First-principles data

- tetragonal CuSn₂SbBr₈ (P4mm): HSE06 hybrid DFT calculated smallest direct gap 1.553 eV
- LaSiGeTaO8 (I-4m2): r2SCAN meta-GGA calculated smallest direct gap 3.546 eV